{"compound": "amorphous WO3, OH coverage 4.1 nm⁻² (native WOx model)", "system": "reaction Hf(MeCp)2Me(OMe) → Hf(MeCp)2(OMe)* + Me* (Hf(MeCp)2Me(OMe) = methoxo(methyl)bis(methylcyclopentadienyl)hafnium), supercell area of 1.46 nm²", "method": "r2SCAN+rVV10", "remark": "not checked against measurements; one patch of a glass that a learned potential made", "reaction energy with the products still adsorbed, referenced to the separated reactants [eV]": -1.95}
{"compound": "reaction Ru(dmpd)* + O* → Ru(CH3C(CH2)CC(CH2)CH3)* + OH* on Ru(10-11)", "system": "dmpd: 2,4-dimethylpentadienyl", "method": "optB88-vdW//rev-vdW-DF2", "remark": "this method puts whole depositions too far uphill", "reaction energy at infinite separation of the adsorbed species [eV]": 0.52}
{"compound": "Mo native oxide, modeled as a-MoO3 with 4.1 OH/nm²", "system": "reaction Hf(OiPr)4 → Hf(OiPr)3* + OiPr* (Hf(OiPr)4 = tetraisopropoxohafnium), supercell area of 1.46 nm²", "method": "r2SCAN+rVV10", "remark": "not checked against measurements; one patch of a glass that a learned potential made", "reaction energy with the products still adsorbed, referenced to the separated reactants [eV]": -2.09}
{"compound": "N2H4(ads) → NH2NH(ads) + H(ads) on Rh(111) at a NH precoverage of 4.0 nm⁻²", "system": "A = 1.01 nm²", "method": "rev-vdW-DF2", "remark": "not checked against measurements", "reaction energy at infinite separation of the adsorbed species [eV]": -0.20}
{"compound": "the reaction CH2C(C)CHCHC* → CHCHC* + CH2CC* on Sc/Si-terminated ScSi(010) (axes c < a < b)", "method": "optB88-vdW//rev-vdW-DF2", "remark": "not checked against measurements", "reaction energy at infinite separation of the adsorbed species [eV]": 0.30}
{"compound": "bare TiN(100)", "system": "reaction Mo(cht)(CO)3 → C10H7MoO3* + H* (by C-H scission, on the surface's metal atoms; Mo(cht)(CO)3 = tricarbonyl(cycloheptatriene)molybdenum) at a full inhibitor layer of butanal (bound by butanal → C4H7O* + ½ H2; 5.6 per nm²), 1.78 nm² cell", "method": "rev-vdW-DF2//r2SCAN+rVV10", "remark": "not checked against measurements; a product has no bond to the surface, and might desorb; its electronic state is in doubt", "reaction energy with the products still adsorbed, referenced to the separated reactants [eV]": 2.04}
{"compound": "surface reaction Al(CH3)3* + TiCl4* → Al(CH3)3Cl* + TiCl3* on the Al-terminated γ-TiAl(110) surface", "method": "RPBE//rev-vdW-DF2", "remark": "this method puts whole depositions too far uphill; may include the slab's own magnetism", "reaction energy at infinite separation of the adsorbed species [eV]": 0.26}
{"compound": "hydroxylated alpha-Al2O3 (0001) surface with 15.3 bridging OH groups per square nanometre", "system": "reaction O-H* + CoCp2 → O-Co(C5H5)* + CpH (first ligand exchange), surface supercell of 1.37 nm²", "method": "rev-vdW-DF2//r2SCAN+rVV10", "remark": "not checked against measurements; its electronic state is in doubt", "energy of reaction between isolated reactants and isolated products [eV]": 1.13, "best-site reaction energy including product desorption, from separated reactants to separated products (best of the sites found) [eV]": 1.07}
{"compound": "surface reaction SiBr4(a) → SiBr3(a) + Br(a) on the Si termination of hexagonal MoSi2(10-11)", "method": "optB88-vdW//rev-vdW-DF2", "remark": "not checked against measurements; the surface itself rearranges", "reaction energy at infinite separation of the adsorbed species [eV]": -1.04}
{"compound": "H-transfer step from adsorbed Ir(CH2CHCHCH2) to the Ir(211) surface, Ir(CH2CHCHCH2)* → Ir(CH2CHCCH2)* + H*", "method": "RPBE//rev-vdW-DF2", "remark": "this method puts whole depositions too far uphill", "reaction energy at infinite separation of the adsorbed species [eV]": 0.27}
{"compound": "the reaction cyclo[CCHCHCHCHCH]* → cyclo[CCCHCHCHCH]* + H* on Mo(321)", "method": "optB88-vdW//rev-vdW-DF2", "remark": "not checked against measurements", "reaction energy at infinite separation of the adsorbed species [eV]": -0.59}
{"compound": "SiHOH* → SiOH* + H* on the Si-terminated tetragonal WSi2(112) surface", "method": "optB88-vdW//rev-vdW-DF2", "remark": "not checked against measurements", "reaction energy at infinite separation of the adsorbed species [eV]": -0.04}
{"compound": "Y2O3 (amorphous)", "system": "reaction Y-O + H2O → Y-OH + H-O of one molecule with one Y-O bond, at one 2.18 Å bond picked as typical, with the attacked Y bonded to 6 O, and the leaving O to 5 Y at angles of 85°, 103°, 118° and 150° to the bond", "method": "r2SCAN+rVV10", "remark": "this method missed its lab check on reaction energies; a learned potential made the glass; other bonds change too; the search is unsure in glasses with a metal; the molecule falls apart with no barrier; the attacked bond doesn't fully break", "Δ_rE relative to the infinitely separated molecule and glass, negative if exoergic [eV]": -1.47}
{"compound": "clean Cu(111)", "system": "reaction [C2H5S]* + Hf(NMe2)4 → NMe2* + [C2H5S]Hf(NMe2)3 (Hf(NMe2)4 = tetrakis(dimethylamido)hafnium) at a full inhibitor layer of ethanethiol (bound by EtSH → C2H5S* + ½ H2; 6.1 per nm²), supercell area of 1.48 nm²", "method": "optB88-vdW//r2SCAN+rVV10", "remark": "not checked against measurements; a surface atom is drawn up, over an unknown barrier", "reaction energy with the products still adsorbed, referenced to the separated reactants [eV]": 0.96, "ΔE, separated reactants → separated products [eV]": 1.52}
{"compound": "loss of one H atom from adsorbed CHC to the surface, forming C2* and H*, on Si-terminated NbSi2(10-12)", "method": "rev-vdW-DF2", "remark": "not checked against measurements", "reaction energy at infinite separation of the adsorbed species [eV]": 0.69}
{"compound": "otherwise hydrogen-terminated Si(001) 2x1 surface", "system": "reaction SiCl3* + H* → SiCl2* + HCl(g) (elimination from an adsorbed fragment; the group's Cl leaves with the other site's H) at neighbouring atoms of two dimers in one row (Si-SiCl3 and Si-H), surface supercell of 2.36 nm²", "method": "rev-vdW-DF2//r2SCAN+rVV10", "remark": "not checked against measurements", "ΔE_rxn (separated products, best site found) [eV]": 1.94}